We ran WC on HfMnCoGe (space group F-43m) (remark: without LO-TO splitting) and found that its highest-frequency Γ mode without LO–TO splitting is 262 cm^-1.